Simulation summary

formula; system; theory; remark; EA [eV]
GeSb2S4; sheet; revTPSS; doubtful; 5.7